Calculated properties

With r²SCAN+rVV10, we obtain for AcMg2InSe5 (Cmc2_1) a crystal density of 5.91 g/cc and a cohesive energy (E_coh) of 4.11 eV per atom.
Calculations on BaMg4GeAs2 (P4/mmm) with r²SCAN+rVV10 yield a theoretical electronic band gap of 0.71 eV.
Calculations on CaNiSi2O6 clinopyroxene with r2SCAN yield a net magnetization of 0.00 μ_B/atom.
Calculations on Tl2BaO4 (Fd-3m) with r2SCAN yield a net magnetization of 0.00 μ_B/atom.